Simulation summary

We ran GGA-PBE on AlInS3 (space group #148) and found that its heat of formation is -0.76 eV atom⁻¹. We ran GGA-PBE on LiKF2 (space group I-42d) and found that its heat of formation is -2.80 eV atom⁻¹. When L12 AlNi3 is calculated with GGA-PBEsol, the heat of formation is -0.43 eV atom⁻¹. As measured, it has a formation enthalpy of -150.8 kJ/mol, or -0.3907 eV/atom (298 K). We ran GGA-PBEsol on a (100) film of NbO4Ti (thickness ≈ 10 Å, indexed as {110} in the underlying tetragonal cell, Se substituted for the outermost O) and found that its magnetic moment is 0.07 μ_B/atom.